{"formula": "CaFe2HO12P3", "sg": "P21/c", "xc": "r²SCAN+U", "electron density of states mass [m_e]": 26, "effective density of conduction states at 300 K [per cm³]": 3.3e+21, "distance to the next conduction band of its spin [eV]": 0.00, "hole mass [m_e]": 7.4, "hole density of states mass [m_e]": 7.0, "effective density of valence states at 300 K [per cm³]": 4.7e+20}
{"formula": "ZnTiF6·6H2O", "sg": "R-3", "xc": "r²SCAN+rVV10 shifted to the HSE06 gap", "onset of direct absorption at 1 per μm [eV]": 5.41, "calculated onset above band gap [eV]": 0.04, "onset of direct absorption at 10 per μm [eV]": 6.72, "direct absorption at 589 nm [per μm]": 0.00, "efficiency of an ideal solar cell 0.5 μm thick by direct absorption [%]": 0.0}
{"formula": "Rb2Mg3PaF12", "sg": "R-3m", "xc": "r2SCAN", "calculated least direct gap [eV]": 1.25, "calculated band gap with spin-orbit coupling [eV]": 1.01}
{"formula": "TaNiRuPt", "sg": "Pmmm", "xc": "r2SCAN", "mean Bader charge (Ta) [e]": 1.57, "mean Bader charge (Ni) [e]": -0.06, "mean Bader charge (Ru) [e]": -0.43, "mean Bader charge (Pt) [e]": -1.07}
{"formula": "O3TeTl2", "sg": "P21/c", "xc": "r²SCAN+rVV10", "hole density of states mass [m_e]": 5.6, "effective density of valence states at 300 K [per cm³]": 3.3e+20, "distance to the next valence band [eV]": 0.00}
{"formula": "MnRh4Sn3Sr2", "sg": "P-4m2", "xc": "r2SCAN", "net moment [μB per atom]": 0.0}
{"formula": "BaO8Ru2", "sg": "C2/m", "xc": "r2SCAN", "energy of formation [eV per atom]": -1.3}
{"formula": "CoMnTaTi", "sg": "P4mm", "xc": "r2SCAN", "interband ε2 (0.5 eV)": 28, "interband ε2 (0.75 eV)": 15, "interband ε2 (1 eV)": 18, "interband ε2 (1.25 eV)": 18, "interband ε2 (1.5 eV)": 20, "interband ε2 (2 eV)": 27}
{"formula": "Au4Ba3In4", "sg": "Immm", "xc": "r2SCAN", "resistivity times mean free path along worst axis [×10⁻¹⁶ Ω m²]": 33.0}
{"formula": "Al2Ir2MgMnTi2", "sg": "P-4m2", "xc": "r2SCAN", "elastic constant (C11) [GPa]": 301, "elastic constant (C12) [GPa]": 48.2, "elastic constant (C13) [GPa]": 137, "elastic constant (C33) [GPa]": 215, "elastic constant (C44) [GPa]": 123, "elastic constant (C66) [GPa]": 29.1}
{"formula": "S5Sn2Tl2", "sg": "C2/c", "case": "119Sn Mössbauer spectrum", "xc": "r²SCAN+rVV10", "isomer shift against CaSnO3 or SnO2 (Sn) [mm/s]": 1.25, "quadrupole splitting (Sn) [mm/s]": 0.42, "field gradient Vzz (Sn) [×10²¹ V/m²]": -4.92, "field gradient's asymmetry (Sn)": 0.37}
{"formula": "CuF6Na2Zn", "sg": "P21/c", "xc": "r2SCAN", "energy of formation [eV per atom]": -2.5}
{"formula": "Ag2Cr3S8Ta", "sg": "P2/m", "xc": "r2SCAN", "mean Bader charge (Ag) [e]": 0.55, "mean Bader charge (Cr) [e]": 1.39, "mean Bader charge (Ta) [e]": 2.24, "mean Bader charge (S) [e]": -0.94}
{"formula": "Ni2SnSb", "sg": "P-6m2", "xc": "r2SCAN", "remark": "metallic, and in good metals electrons carry most of the heat", "electronic thermal conductivity by Wiedemann Franz at 300 K [W/(m K)]": 94, "bulk over shear modulus": 2.15, "longitudinal sound speed [km/s]": 4.87, "transverse sound speed [km/s]": 2.61, "mean sound speed [km/s]": 2.92, "Debye temperature [K]": 338, "minimum lattice thermal conductivity [W/(m K)]": 0.85}
{"formula": "Sr3ZnPtO6", "sg": "R-3c", "xc": "r²SCAN shifted to the HSE06 gap", "onset of direct absorption at 1 per μm [eV]": 4.56, "calculated onset above band gap [eV]": 0.16, "onset of direct absorption at 10 per μm [eV]": 4.96, "direct absorption at 589 nm [per μm]": 0.00, "efficiency of an ideal solar cell 0.5 μm thick by direct absorption [%]": 0.0}
{"formula": "Ba2Bi3La4N2", "sg": "I4/mmm", "xc": "r²SCAN+rVV10", "colour CIELAB (L*)": 65, "colour CIELAB (a*)": -1, "colour CIELAB (b*)": -7, "colour CIELAB (C*)": 7}
{"formula": "BeTe4Zn3", "sg": "I-42m", "xc": "r²SCAN+rVV10 shifted to the HSE06 gap", "onset of direct absorption at 1 per μm [eV]": 2.85, "calculated onset above band gap [eV]": 0.07, "onset of direct absorption at 10 per μm [eV]": 3.54, "direct absorption at 589 nm [per μm]": 0.00, "efficiency of an ideal solar cell 0.5 μm thick by direct absorption [%]": 6.0}
{"formula": "La3PdPt2", "sg": "R-3c", "xc": "r2SCAN", "nearest neighbours (Pd–Pt) [Å]": 2.85, "nearest neighbours (La–Pt) [Å]": 3.01}
{"formula": "Cu4MnNi3", "sg": "C2/m", "xc": "r2SCAN", "mean Bader charge (Mn) [e]": 0.60, "mean Bader charge (Ni) [e]": -0.21, "mean Bader charge (Cu) [e]": 0.01}
{"formula": "MnP2RuSr", "sg": "I-4m2", "xc": "r2SCAN", "elastic constant (C11) [GPa]": 165, "elastic constant (C12) [GPa]": 52.2, "elastic constant (C13) [GPa]": 56.3, "elastic constant (C33) [GPa]": 90.6, "elastic constant (C44) [GPa]": 35.2, "elastic constant (C66) [GPa]": 67.3}
{"formula": "Ca2Ru2Rh3B4", "sg": "Fmmm", "xc": "r2SCAN", "mean Bader basin volume (Ca) [Å³]": 12.9, "mean Bader basin volume (Ru) [Å³]": 17.6, "mean Bader basin volume (Rh) [Å³]": 17.7, "mean Bader basin volume (B) [Å³]": 9.3}
{"formula": "Ca2MnRh2", "sg": "Immm", "xc": "r2SCAN", "energy of formation [eV per atom]": -0.4}
{"formula": "Co12P7Tm2", "sg": "P-6", "xc": "r2SCAN", "mean Bader charge (Tm) [e]": 1.66, "mean Bader charge (Co) [e]": 0.12, "mean Bader charge (P) [e]": -0.67}
{"formula": "GaIrSr3", "sg": "Pmmn", "xc": "r2SCAN", "remark": "metallic, and in good metals electrons carry most of the heat", "bulk over shear modulus": 2.20, "longitudinal sound speed [km/s]": 2.70, "transverse sound speed [km/s]": 1.44, "mean sound speed [km/s]": 1.60, "Debye temperature [K]": 151, "minimum lattice thermal conductivity [W/(m K)]": 0.31}